polar orthorhombic (Pca2_1) Hf0.5Zr0.5O2, Mg on 3.12% of cation sites, compensating O vacancies on 1.56% of O sites, uncompensated O vacancies on 3.12% of O sites, fully relaxed, single Zr16Hf15MgO61 SQS by r²SCAN (remark: not checked against measurements) → VRH bulk modulus 198 GPa, shear modulus (Voigt–Reuss–Hill average) 98 GPa
La,Al-codoped polar orthorhombic (Pca2_1) HfO2 with La on 3.12% and Al on 3.12% of the cation sites and compensating vacancies on 1.56% of the O sites, fully relaxed, single Hf30LaAlO63 SQS by HSE (remark: not checked against measurements) → VRH bulk modulus 200 GPa, shear modulus (Voigt–Reuss–Hill average) 109 GPa
Pca2_1 ZrO2 with 12.5 cat.% Y filling consecutive cation layers one by one along the a axis and compensating V_O on 3.12% of O sites, Zr28Y4O62 periodic cell, no epitaxial constraint, relaxed lattice by r²SCAN (remark: not checked against measurements; the polar phase is strongly distorted) → VRH bulk modulus 195 GPa, shear modulus (Voigt–Reuss–Hill average) 85 GPa
monoclinic (P21/c) ZrO2 with La on 12.5% of the cation sites and compensating vacancies on 3.12% of the O sites, with the dopants clustered on neighbouring sites, stress-free, Zr28La4O62 cell by r2SCAN+rVV10 (remark: not checked against measurements; a more distorted form of the stress-free monoclinic phase is lower) → VRH bulk modulus 166 GPa, shear modulus (Voigt–Reuss–Hill average) 75 GPa
polar orthorhombic (Pca21) Hf0.5Zr0.5O2 with Er on 12.5% of the cation sites and compensating vacancies on 3.12% of the O sites, stress-free, one quasi-random Hf14Zr14Er4O62 cell by r²SCAN (remark: not checked against measurements) → VRH bulk modulus 203 GPa, shear modulus (Voigt–Reuss–Hill average) 90 GPa
monoclinic (P21/c) HfO2 with In on 12.5% of the cation sites and compensating vacancies on 3.12% of the O sites, stress-free, one quasi-random Hf28In4O62 cell by r2SCAN+rVV10 (remark: not checked against measurements) → VRH bulk modulus 203 GPa, shear modulus (Voigt–Reuss–Hill average) 93 GPa
Sn-doped polar orthorhombic HfO2 (Pca2₁) with Sn on 3.12% of cation sites, fully relaxed, single Hf31SnO64 SQS by r2SCAN+rVV10 (remark: not checked against measurements) → VRH bulk modulus 224 GPa, shear modulus (Voigt–Reuss–Hill average) 120 GPa
monoclinic (P21/c) Hf0.5Zr0.5O2 with La on 12.5% of the cation sites and Nb on 12.5% of the cation sites, stress-free, one quasi-random Hf12Zr12La4Nb4O64 cell by r2SCAN+rVV10 (remark: not checked against measurements; the monoclinic phase is strongly distorted) → VRH bulk modulus 163 GPa, shear modulus (Voigt–Reuss–Hill average) 65 GPa
polar orthorhombic (Pca21) Hf0.5Zr0.5O2 with Al on 6.25% of the cation sites, Ce on 3.12% of the cation sites and compensating vacancies on 1.56% of the O sites, stress-free, one quasi-random Zr15Hf14Al2CeO63 cell by r²SCAN (remark: not checked against measurements) → VRH bulk modulus 198 GPa, shear modulus (Voigt–Reuss–Hill average) 96 GPa
Zn,W-codoped polar orthorhombic ZrO2 (Pca2₁) with 3.12% Zn and 3.12% W on the cation sites, fully relaxed, single Zr30ZnWO64 SQS by DFT-LDA (remark: not checked against measurements) → VRH bulk modulus 214 GPa, shear modulus (Voigt–Reuss–Hill average) 103 GPa
Pca2₁ ZrO2 with 12.5% Dy on cation sites, compensated by vacancies on 3.12% of O sites, fully relaxed, single Zr28Dy4O62 SQS by r2SCAN+rVV10 (remark: not checked against measurements; a more distorted form of the stress-free polar phase is lower) → VRH bulk modulus 207 GPa, shear modulus (Voigt–Reuss–Hill average) 90 GPa
Sn-doped polar orthorhombic HfO2 (Pca2₁) with Sn on 6.25% of cation sites, fully relaxed, single Hf30Sn2O64 SQS by DFT-LDA (remark: not checked against measurements) → VRH bulk modulus 231 GPa, shear modulus (Voigt–Reuss–Hill average) 118 GPa
HfO2:Sn (polar orthorhombic, Pca2_1) with Sn on 6.25% of cation sites and 1.56% of O sites vacant, the vacancies uncompensated, fully relaxed, single Hf30Sn2O63 SQS by r2SCAN+rVV10 (remark: not checked against measurements) → VRH bulk modulus 208 GPa, shear modulus (Voigt–Reuss–Hill average) 113 GPa
Sc,Mo-codoped polar orthorhombic ZrO2 (Pca2₁) with 6.25% Sc and 3.12% Mo on the cation sites, fully relaxed, single Zr29Sc2MoO64 SQS by r²SCAN (remark: not checked against measurements) → VRH bulk modulus 175 GPa, shear modulus (Voigt–Reuss–Hill average) 100 GPa
polar orthorhombic (Pca21) HfO2 with La on 6.25% of the cation sites and Mo on 3.12% of the cation sites, stress-free, one quasi-random Hf29La2MoO64 cell by r2SCAN+rVV10 (remark: not checked against measurements) → VRH bulk modulus 203 GPa, shear modulus (Voigt–Reuss–Hill average) 107 GPa
polar orthorhombic (Pca21) HfO2 with Gd on 6.25% of the cation sites, Sc on 6.25% of the cation sites and compensating vacancies on 3.12% of the O sites, stress-free, one quasi-random Hf28Gd2Sc2O62 cell by DFT-LDA (remark: not checked against measurements) → VRH bulk modulus 226 GPa, shear modulus (Voigt–Reuss–Hill average) 101 GPa
Sc,Ta-codoped polar orthorhombic ZrO2 (Pca2₁) with 12.5% Sc and 12.5% Ta on the cation sites, fully relaxed, single Zr24Sc4Ta4O64 SQS by HSE (remark: not checked against measurements) → VRH bulk modulus 192 GPa, shear modulus (Voigt–Reuss–Hill average) 106 GPa
polar orthorhombic (Pca21) HfO2 with Y on 6.25% of the cation sites, Gd on 6.25% of the cation sites and compensating vacancies on 3.12% of the O sites, stress-free, one quasi-random Hf28Y2Gd2O62 cell by HSE (remark: not checked against measurements) → VRH bulk modulus 203 GPa, shear modulus (Voigt–Reuss–Hill average) 94 GPa
Al,Ta-codoped polar orthorhombic Hf0.5Zr0.5O2 (Pca2₁) with 3.12% Al and 3.12% Ta on the cation sites, fully relaxed, single Hf15Zr15AlTaO64 SQS by r2SCAN+rVV10 (remark: not checked against measurements) → VRH bulk modulus 211 GPa, shear modulus (Voigt–Reuss–Hill average) 111 GPa
P21/c ZrO2 with 3.12% of the cations replaced by Ca, charge-balanced by O vacancies at 1.56% site concentration, fully relaxed, single Zr31CaO63 SQS by r2SCAN+rVV10 (remark: not checked against measurements) → VRH bulk modulus 174 GPa, shear modulus (Voigt–Reuss–Hill average) 88 GPa
ferroelectric orthorhombic phase of HfO2 with 12.5% Si on cation sites, the dopants filling neighbouring cation layers perpendicular to [100] one after another, Hf28Si4O64 periodic cell, no epitaxial constraint, relaxed lattice by r²SCAN (remark: not checked against measurements) → VRH bulk modulus 209 GPa, shear modulus (Voigt–Reuss–Hill average) 102 GPa
Ca,Mo-codoped polar orthorhombic ZrO2 (Pca2₁) with 3.12% Ca and 3.12% Mo on the cation sites, fully relaxed, single Zr30CaMoO64 SQS by r²SCAN (remark: not checked against measurements) → VRH bulk modulus 172 GPa, shear modulus (Voigt–Reuss–Hill average) 98 GPa
tetragonal P42/nmc HfO2 with Al substituting 6.25% of the cation sites and charge-compensating vacancies on 1.56% of the O sites, fully relaxed, single Hf30Al2O63 SQS by r2SCAN+rVV10 (remark: not checked against measurements; the tetragonal cell is distorted, and is tetragonal only on average) → VRH bulk modulus 220 GPa, shear modulus (Voigt–Reuss–Hill average) 81 GPa
monoclinic (P21/c) Hf0.25Zr0.75O2 with Ge on 6.25% of the cation sites, stress-free, one quasi-random Zr23Hf7Ge2O64 cell by r2SCAN+rVV10 (remark: not checked against measurements) → VRH bulk modulus 213 GPa, shear modulus (Voigt–Reuss–Hill average) 88 GPa
polar orthorhombic (Pca21) HfO2 with Bi on 6.25% of the cation sites and compensating vacancies on 1.56% of the O sites, stress-free, one quasi-random Hf30Bi2O63 cell by DFT-LDA (remark: not checked against measurements) → VRH bulk modulus 220 GPa, shear modulus (Voigt–Reuss–Hill average) 109 GPa
Gd,Ta-codoped polar orthorhombic HfO2 (Pca2₁) with 6.25% Gd and 6.25% Ta on the cation sites, fully relaxed, single Hf28Gd2Ta2O64 SQS by r²SCAN (remark: not checked against measurements) → VRH bulk modulus 213 GPa, shear modulus (Voigt–Reuss–Hill average) 112 GPa
Gd,Ce-codoped polar orthorhombic (Pca2_1) Hf0.5Zr0.5O2 with Gd on 6.25% and Ce on 3.12% of the cation sites and compensating vacancies on 1.56% of the O sites, fully relaxed, single Zr15Hf14Gd2CeO63 SQS by r²SCAN (remark: not checked against measurements) → VRH bulk modulus 204 GPa, shear modulus (Voigt–Reuss–Hill average) 99 GPa
polar orthorhombic (Pca2_1) ZrO2, La on 6.25% of cation sites, compensating O vacancies on 1.56% of O sites, uncompensated O vacancies on 1.56% of O sites, fully relaxed, single Zr30La2O62 SQS by GGA-PBEsol (remark: not checked against measurements; the gap is narrow, which makes responses unsure) → VRH bulk modulus 191 GPa, shear modulus (Voigt–Reuss–Hill average) 92 GPa
polar orthorhombic (Pca21) Hf0.5Zr0.5O2 with La on 3.12% of the cation sites, Gd on 3.12% of the cation sites and compensating vacancies on 1.56% of the O sites, stress-free, one quasi-random Hf15Zr15LaGdO63 cell by GGA-PBEsol (remark: not checked against measurements) → VRH bulk modulus 201 GPa, shear modulus (Voigt–Reuss–Hill average) 99 GPa
Gd,Nb-codoped polar orthorhombic ZrO2 (Pca2₁) with 12.5% Gd and 12.5% Nb on the cation sites, fully relaxed, single Zr24Gd4Nb4O64 SQS by r2SCAN+rVV10 (remark: not checked against measurements; uncertain, as one strain is very soft) → VRH bulk modulus 178 GPa, shear modulus (Voigt–Reuss–Hill average) 96 GPa
Pca2₁ Hf0.5Zr0.5O2 with 18.8% Eu on cation sites, compensated by vacancies on 4.69% of O sites, fully relaxed, single Hf13Zr13Eu6O61 SQS by HSE (remark: not checked against measurements; the polar phase is strongly distorted; a more distorted form of the stress-free polar phase is lower) → VRH bulk modulus 191 GPa, shear modulus (Voigt–Reuss–Hill average) 82 GPa
Ga,Ta-codoped polar orthorhombic ZrO2 (Pca2₁) with 3.12% Ga and 3.12% Ta on the cation sites, fully relaxed, single Zr30GaTaO64 SQS by DFT-LDA (remark: not checked against measurements) → VRH bulk modulus 217 GPa, shear modulus (Voigt–Reuss–Hill average) 106 GPa